DFT results

When rhombohedral Pb$_{5}$C$_{2}$Ge$_{2}$Sn (R3m, no. 160) is calculated with vdW-DF3-opt1, the N(E) within ~0.2 eV of E$_{F}$ is 0.483 states/eV per atom.
We ran r2SCAN on tetragonal Ru$_{5}$NiPt$_{2}$ (I4/mmm, no. 139) (remark: without LO-TO splitting) and found that its ω$_{max}$(Γ) is 216 cm⁻¹.
When ZnZr2Sn (I4/mmm) is calculated with PBEsol, the direction-averaged resistivity scaling figure of merit (ρ$_{0λ}$) is 12.93 10⁻¹⁶ Ω m², the ρλ perpendicular to the c-axis is 10.54 10⁻¹⁶ Ω m², the (ρλ)_c is 23.73 10⁻¹⁶ Ω m², the Poisson's ratio ν$_{H}$ in the Hill approximation is 0.301, the polycrystalline P-wave velocity is 4.812 km/s and the aggregate shear-wave velocity V$_{S}$ is 2.568 km/s.
When orthorhombic AuRbCsAs (Ama2, no. 40) is calculated with rSCAN (remark: doubtful: it includes the strain energy of another functional's geometry), the E$_{f}$ is -0.6 eV/atom.
We ran MACE-MPA-0 (machine-learned potential) on monoclinic KSeBiS (Cm, no. 8) (remark: doubtful: this method may have relaxed the cell to another structure than the given one) and found that its cell volume per atom is 35 Å3/atom.
When trigonal Ga$_{2}$Pt$_{3}$Mn (P$\bar{3}$m1, no. 164) is calculated with r2SCAN (remark: not the ground state), the E$_{f}$ is -0.7 eV/atom.
We ran evGW@r²SCAN on monoclinic AuK$_{5}$Br$_{4}$ (C2/m, no. 12) (at the lattice parameters of K$_{5}$AuCl$_{4}$) and found that its computed band gap E$_{g}$ is 6.4 eV.
We ran HSE06 on tetragonal Zn$_{3}$Sn$_{2}$Te$_{5}$ (I$\bar{4}$m2, no. 119) and found that its computed direct band gap is 1.169 eV.